formula; space group; case; method; remark; result
CaRh2GaSi; I4mm; (100) surface, 8.2 Å thick film; MS0; -; work function 4.11 eV
Ti4MoCu3; P4/mmm; point defect Mn_Mo, 1/4 substitution; SOGGA11; doubtful; largest spin moment on one atom 0.477 μB
Pb6SSe2Te3; P1; -; DFT-HSE06; -; "calculated widest gap near the Fermi level 0.829 eV; calculated gap between filled and empty levels 0.829 eV"
Ti3TaSn2; P-3m1; neutral point defect Sn_Ta, 54-atom supercell, elemental reference states; DFT-HSE06; doubtful: it includes the strain energy of another functional's geometry; defect formation energy 1.39 eV
Ti3C2Si MAX phase; -; point defect Li_Ti (6-fold site), dopant: Li, 16.7%; DFT-PBEsol; -; density of states within about 0.4 eV of the Fermi level 0.334 states/eV per atom
Rh3Cu7; C2/m; (110) surface, 14.1 Å thick film; DFT-HSE06; -; work function 4.62 eV
Si3CGe2; P3m1; neutral point defect V_Ge (site 2 of 2), 24-atom supercell, elemental reference states; PET-MAD-S 1.6 (machine-learned potential); -; defect formation energy 2.39 eV
cadmium oxide; -; (110) thin film, ca. 11 Å thick, outermost cadmium exchanged for magnesium; HSE03; -; ionization energy 5.62 eV
Ag9Zn2Ga; P4/mmm; neutral point defect V_Zn, simulation box of 24 atoms; DFT-PBEsol; -; density of states within about 0.4 eV of the Fermi level 0.297 states/eV per atom
HgNO3I; Pnma; sheet, 2 layers; rVV10; -; ionization energy 6.57 eV
Hg2SiTe4; I-4; point defect Al_Si, 1/5 substitution; DFT-r2SCAN; -; "calculated widest gap near the Fermi level 0.935 eV; calculated gap between filled and empty levels 0.000 eV"
SnGeSe2S; P21; -; r2SCAN+rVV10; -; volume 26.5 Å³/atom